Computed values

r2SCAN run on B-doped Si (Fd-3m, 7.7×10²⁰ cm⁻³, 1.56 at.% substitutional B), neutral dopants in a periodic supercell, undoped r2SCAN lattice parameters, without SOC (remark: not checked against measurements) finished: depth of the Fermi level below the VBM (pristine host, same hole density, compensating jellium) = 0.257 eV
transition-state theory on r2SCAN+rVV10 run on TiN(111) with a full monolayer of O at the next-layer N lattice sites and 1/3 ML H bonded to O, reaction O-H* + TiCl4 → O-TiCl3* + HCl, surface cell area 0.93 nm², p = 10 Pa (remark: this method missed its lab check on sticking probabilities; a structure isn't fully relaxed) finished: activation energy for reaction out of the adsorbed state from the Arrhenius equation at 250 °C = 0.53 eV, lg(A/s⁻¹) for the forward reaction of the adsorbed reactant, T = 250 °C = 13.8, lg(k/s⁻¹) for the reaction starting from the adsorbed state, 250 °C = 8.7, log10 of the reverse rate constant in s⁻¹ at 250 °C = 9.6, log10 of the fraction of impinging molecules that react at 250 °C = -0.7